Task: estimate the r2SCAN result for Pt5CaB2 (Immm).
Answer: states at Fermi level with spin-orbit coupling 0.31 per eV per atom and cohesive energy with spin-orbit coupling 5.55 eV/atom

Task: estimate the r2SCAN result for In2MgCa (P4/mmm).
Answer: volume 25.2 Å³/atom

Q: What does r2SCAN give for ZnPd9Ti2 (P4/mmm)?
A: The unscreened plasma energy of free electrons is 3.43 eV, the least unscreened plasma energy over polarisations is 2.61 eV, the lowest plasmon is 8.91 eV, the plasmonic quality −ε1/ε2 at 633 nm is 0.07, the sunlight absorbed by an opaque piece is 38 % and the daylight through a 10 nm film is 13 %.

Q: What does r2SCAN give for Pd2HoSi (Pnma)?
A: The interband ε2 (0.5 eV) is 48, the interband ε2 (0.75 eV) is 35, the interband ε2 (1 eV) is 27, the interband ε2 (1.25 eV) is 27, the interband ε2 (1.5 eV) is 27 and the interband ε2 (2 eV) is 23.

Task: estimate the r2SCAN+U result for Ni3Mg5O8 (R-3m).
Answer: mean electron mass 5.30 m_e

Task: estimate the r2SCAN result for In4Y3Sr (P4/mmm).
Answer: mean Bader charge (Sr) 1.23 e, mean Bader charge (Y) 1.43 e and mean Bader charge (In) -1.38 e

Q: What does r2SCAN+rVV10 give for BaC2S2O6F6 (C2/c)?
A: The elastic constant (C44) is 12.1 GPa, the elastic constant (C55) is 7.8 GPa, the elastic constant (C66) is 6.9 GPa, the elastic constant (C15) is -3.3 GPa, the elastic constant (C25) is -1.2 GPa and the elastic constant (C35) is -7.1 GPa.

Q: What does r2SCAN+U+rVV10 give for Fe2Cu2Br7 (C2/c)?
A: The mean Bader charge (Cu) is 0.65 e, the mean Bader charge (Fe) is 1.22 e and the mean Bader charge (Br) is -0.53 e.

Q: What does r2SCAN give for CsAsP2O8 (R-3)?
A: The distance to the next valence band is 0.00 eV.

Task: estimate the r2SCAN result for Sn-119 Mossbauer data on Sn2ZnPt2RhY3 (Amm2).
Answer: isomer shift against CaSnO3 or SnO2 (Sn) 1.71 mm/s, quadrupole splitting (Sn) 0.39 mm/s, field gradient Vzz (Sn) -4.47 ×10²¹ V/m² and field gradient's asymmetry (Sn) 0.55

Q: What does r2SCAN give for AlPt (C2/m)?
A: The colour CIELAB (L*) is 76, the colour CIELAB (a*) is -3, the colour CIELAB (b*) is 2 and the colour CIELAB (C*) is 3.

Task: estimate the r2SCAN result for SnGa3Ag4Ca2 (P-4m2).
Answer: width of hyperbolic range 0.00 eV and mean interband ε2 from 800 to 2500 nm 40

Task: estimate the r2SCAN+U result for ULiSiO5 (C2/c).
Answer: sizes of spin moments (with spin-orbit coupling, U) 0.84 μB

Task: estimate the r2SCAN result for Co7Ti2 (Fmmm).
Answer: states at the Fermi level per eV per atom of its element (Ti 3d) 0.69 and states at the Fermi level per eV per atom of its element (Co 3d) 0.78

Task: estimate the r2SCAN result for Ca2Pd2GaAl (Ibam).
Answer: interband ε2 (0.5 eV) 74, interband ε2 (0.75 eV) 43, interband ε2 (1 eV) 25, interband ε2 (1.25 eV) 13, interband ε2 (1.5 eV) 12 and interband ε2 (2 eV) 15

Q: What does r2SCAN+U give for CrBiAsO6 (C2)?
A: The distance to the next valence band of its spin is 0.45 eV.